Computed values

- Pb-substituted rutile TiO<sub>2</sub> with interstitial hydrogen (8-f.u. supercell, 1 Pb_Ti, 2 H_i), stress-free Cm structure, most stable atomic arrangement found, ideal rutile cell setting (a ≤ b): LDA (remark: the same calculation in r2SCAN+rVV10 missed its lab check; one mode may be slightly unstable; undoped rutile TiO2 comes out much too soft) soft phonon frequency for polarization along c 125 1/cm, fraction of the a-axis ionic permittivity due to the soft mode 0.34, proportion of the ionic dielectric response along c arising from the soft phonon 0.10